Simulation summary

When SrScRh4 in F-43m is calculated with DFT-r2SCAN (remark: metallic, and in good metals electrons carry most of the heat), the B/G ratio is 3.20, the v<sub>l</sub> is 4.97 km s⁻¹, the S-wave velocity V<sub>S</sub> is 2.33 km s⁻¹, the average elastic wave velocity v<sub>m</sub> is 2.63 km s⁻¹, the T<sub>Debye</sub> is 301 K and the glass limit of κ<sub>lat</sub> is 0.79 W m⁻¹ K⁻¹. We ran r2SCAN+U on Co<sub>4</sub>CaO<sub>8</sub> in C2/m and found that its B/G ratio is 2.05, its v<sub>l</sub> is 7.65 km s⁻¹, its S-wave velocity V<sub>S</sub> is 4.16 km s⁻¹, its average elastic wave velocity v<sub>m</sub> is 4.64 km s⁻¹, its T<sub>Debye</sub> is 660 K and its glass limit of κ<sub>lat</sub> is 2.0 W m⁻¹ K⁻¹. When Hg<sub>2</sub>(H<sub>4</sub>TeO<sub>6</sub>)(H<sub>6</sub>TeO<sub>6</sub>)·2H<sub>2</sub>O in P-1 is calculated with r2SCAN+rVV10, the B/G ratio is 1.89, the v<sub>l</sub> is 2.86 km s⁻¹, the S-wave velocity V<sub>S</sub> is 1.59 km s⁻¹, the average elastic wave velocity v<sub>m</sub> is 1.77 km s⁻¹, the T<sub>Debye</sub> is 243 K and the glass limit of κ<sub>lat</sub> is 0.71 W m⁻¹ K⁻¹. When MnGe<sub>2</sub> in I4/mcm is calculated with DFT-r2SCAN (remark: metallic, and in good metals electrons carry most of the heat), the B/G ratio is 1.34, the v<sub>l</sub> is 4.91 km s⁻¹, the S-wave velocity V<sub>S</sub> is 3.00 km s⁻¹, the average elastic wave velocity v<sub>m</sub> is 3.31 km s⁻¹, the T<sub>Debye</sub> is 398 K and the glass limit of κ<sub>lat</sub> is 0.99 W m⁻¹ K⁻¹. We ran DFT-r2SCAN on GaZn<sub>3</sub>Ag<sub>4</sub>Sr<sub>2</sub> in P-4m2 (remark: metallic, and in good metals electrons carry most of the heat) and found that its B/G ratio is 4.07, its v<sub>l</sub> is 3.44 km s⁻¹, its S-wave velocity V<sub>S</sub> is 1.48 km s⁻¹, its average elastic wave velocity v<sub>m</sub> is 1.67 km s⁻¹, its T<sub>Debye</sub> is 178 K and its glass limit of κ<sub>lat</sub> is 0.46 W m⁻¹ K⁻¹. When Tl<sub>2</sub>Cu(SeO<sub>4</sub>)<sub>2</sub>·6H<sub>2</sub>O Tutton's salt is calculated with DFT-r2SCAN, the B/G ratio is 2.87, the v<sub>l</sub> is 3.04 km s⁻¹, the S-wave velocity V<sub>S</sub> is 1.48 km s⁻¹, the average elastic wave velocity v<sub>m</sub> is 1.67 km s⁻¹, the T<sub>Debye</sub> is 220 K and the glass limit of κ<sub>lat</sub> is 0.66 W m⁻¹ K⁻¹. We ran DFT-r2SCAN on Zn<sub>3</sub>Cu<sub>7</sub>Ca<sub>2</sub> in P2/m (remark: metallic, and in good metals electrons carry most of the heat) and found that its B/G ratio is 2.33, its v<sub>l</sub> is 4.76 km s⁻¹, its S-wave velocity V<sub>S</sub> is 2.49 km s⁻¹, its average elastic wave velocity v<sub>m</sub> is 2.78 km s⁻¹, its T<sub>Debye</sub> is 333 K and its glass limit of κ<sub>lat</sub> is 0.88 W m⁻¹ K⁻¹. When V<sub>5</sub>P<sub>2</sub>N in Pbam is calculated with DFT-r2SCAN (remark: metallic, and in good metals electrons carry most of the heat), the B/G ratio is 1.85, the v<sub>l</sub> is 8.20 km s⁻¹, the S-wave velocity V<sub>S</sub> is 4.59 km s⁻¹, the average elastic wave velocity v<sub>m</sub> is 5.11 km s⁻¹, the T<sub>Debye</sub> is 676 K and the glass limit of κ<sub>lat</sub> is 1.9 W m⁻¹ K⁻¹. We ran r2SCAN+rVV10 on SrTe3 in P-421m and found that its B/G ratio is 1.63, its v<sub>l</sub> is 3.18 km s⁻¹, its S-wave velocity V<sub>S</sub> is 1.85 km s⁻¹, its average elastic wave velocity v<sub>m</sub> is 2.05 km s⁻¹, its T<sub>Debye</sub> is 190 K and its glass limit of κ<sub>lat</sub> is 0.37 W m⁻¹ K⁻¹. We ran DFT-r2SCAN on HfCu<sub>2</sub>Te<sub>2</sub>S in C2/m and found that its B/G ratio is 1.99, its v<sub>l</sub> is 3.44 km s⁻¹, its S-wave velocity V<sub>S</sub> is 1.89 km s⁻¹, its average elastic wave velocity v<sub>m</sub> is 2.10 km s⁻¹, its T<sub>Debye</sub> is 219 K and its glass limit of κ<sub>lat</sub> is 0.49 W m⁻¹ K⁻¹. We ran DFT-r2SCAN on SrGeS<sub>2</sub> in Pm and found that its B/G ratio is 1.64, its v<sub>l</sub> is 4.67 km s⁻¹, its S-wave velocity V<sub>S</sub> is 2.71 km s⁻¹, its average elastic wave velocity v<sub>m</sub> is 3.01 km s⁻¹, its T<sub>Debye</sub> is 313 K and its glass limit of κ<sub>lat</sub> is 0.68 W m⁻¹ K⁻¹. We ran r2SCAN+U on Sr16Mn8O29 in P1 and found that its B/G ratio is 1.66, its v<sub>l</sub> is 6.26 km s⁻¹, its S-wave velocity V<sub>S</sub> is 3.62 km s⁻¹, its average elastic wave velocity v<sub>m</sub> is 4.01 km s⁻¹, its T<sub>Debye</sub> is 498 K and its glass limit of κ<sub>lat</sub> is 1.3 W m⁻¹ K⁻¹. We ran r2SCAN+rVV10 on (H3O)SbF6 in I213 and found that its B/G ratio is 2.09, its v<sub>l</sub> is 3.52 km s⁻¹, its S-wave velocity V<sub>S</sub> is 1.90 km s⁻¹, its average elastic wave velocity v<sub>m</sub> is 2.12 km s⁻¹, its T<sub>Debye</sub> is 283 K and its glass limit of κ<sub>lat</sub> is 0.82 W m⁻¹ K⁻¹. We ran r2SCAN+rVV10 on C<sub>12</sub>H<sub>11</sub>CuIN<sub>3</sub>S<sub>2</sub> in P-1 and found that its B/G ratio is 3.19, its v<sub>l</sub> is 2.80 km s⁻¹, its S-wave velocity V<sub>S</sub> is 1.32 km s⁻¹, its average elastic wave velocity v<sub>m</sub> is 1.48 km s⁻¹, its T<sub>Debye</sub> is 190 K and its glass limit of κ<sub>lat</sub> is 0.56 W m⁻¹ K⁻¹. We ran DFT-r2SCAN on Ti<sub>2</sub>Y<sub>2</sub>O<sub>7</sub> in C2/m and found that its B/G ratio is 3.37, its v<sub>l</sub> is 6.72 km s⁻¹, its S-wave velocity V<sub>S</sub> is 3.10 km s⁻¹, its average elastic wave velocity v<sub>m</sub> is 3.49 km s⁻¹, its T<sub>Debye</sub> is 424 K and its glass limit of κ<sub>lat</sub> is 1.2 W m⁻¹ K⁻¹. When SOCl<sub>2</sub> in P2<sub>1</sub>/c is calculated with r2SCAN+rVV10, the B/G ratio is 1.57, the v<sub>l</sub> is 2.86 km s⁻¹, the S-wave velocity V<sub>S</sub> is 1.68 km s⁻¹, the average elastic wave velocity v<sub>m</sub> is 1.86 km s⁻¹, the T<sub>Debye</sub> is 195 K and the glass limit of κ<sub>lat</sub> is 0.43 W m⁻¹ K⁻¹.